{"formula": "beta-Cu2HgI4", "sg": "I-42m", "case": "ε = +3% along [001], all other strain components zero", "xc": "PBEsol", "ΔE vs. the undeformed cell [meV atom⁻¹]": 2.061, "uniaxial stress (+ tensile, − compressive) [GPa]": 0.678}
{"formula": "1T-VTe2", "case": "-4.5% isotropic strain within the (0001) plane", "xc": "MS0", "N(E) within ~0.2 eV of EF [states/eV per atom]": 0.406, "average band velocity magnitude at EF [10⁵ m/s]": 3.408, "spin polarization around the Fermi energy [%]": 54.27, "largest atomic spin magnetic moment [μ_B]": 1.529}
{"formula": "InAlS2", "sg": "C2/c", "case": "on the lattice of InAlSe2", "xc": "HSE06", "computed lowest direct bandgap [eV]": 1.474}
{"formula": "hcp Au", "sg": "P63/mmc", "case": "ε = +1% along [11-20], all other strain components zero", "xc": "HSE12s", "N(E) within ~0.2 eV of EF [states/eV per atom]": 0.257, "average band velocity magnitude at EF [10⁵ m/s]": 14.59}